Computed values

Crystal  Space group  System  observed  Functional  Calculated band gap [eV]
monoclinic Rh₃Te₄  C2/m  -  band gap 0 eV (Cr3S4 type, metallic, no gap)  DFT (r2SCAN)  0.00
tetragonal calcium acetylide (CaC₂)  I4/mmm  under biaxial strain of -2.4% in the (110) plane  -  PBE0  2.94
K4TlInCl6  C2/m  -  -  CAM-B3LYP  7.01
AlB2-type tantalum diboride  P6/mmm  uniaxial strain ∥ [0001]: -1.5%, transverse dimensions constant  unstrained TaB2 (P6/mmm): band gap 0 eV (metallic, no gap)  DFT (r2SCAN)  0.00
rhombohedral BaNiCl₆  R3̄m  at a pressure of 1 GPa  -  AM05  0.00
orthorhombic Mg₂NbN₃  Cmce  -  -  DSH  2.65
Ni6FeIr  P-3m1  -  -  PBEsol+DMFT  0.00
trigonal ScGe₂SbTe₅  P3m1  -  -  DFT (r2SCAN)  0.42
FeCo2Ni2  R3m  +1.5% biaxial strain in the (0001) plane, other dimensions held  -  HSEsol  0.00
trigonal AuPd₂AgSn₂  P3m1  -  -  PBEsol+DMFT  0.00
trigonal ordered Cd₀.₃₇₅Zn₀.₆₂₅S₀.₅Se₀.₅  P3m1  at a pressure of 4 GPa  -  DFT (PBEsol)  0.79
monoclinic ordered Ba₀.₅Ca₀.₅Cu₄P₂  C2/m  -  -  hybrid DFT (HSE06)  0.00
cubic W₆NiGa  Pm3̄  -  -  DFT (PBEsol)  0.00
hexagonal ordered Lu₂In₀.₅Ga₀.₅N  P6̄m2  keeping the Y₄InGaN₂ lattice  -  DFT (LDA)  0.00
hexagonal MnIn₂Al₆  P6̄2c  -  -  DFT (r2SCAN)  0.00
tetragonal CH₄N₂Se  P4/nmm  at a pressure of 1 GPa  -  GW (G₀W₀@r2SCAN)  6.41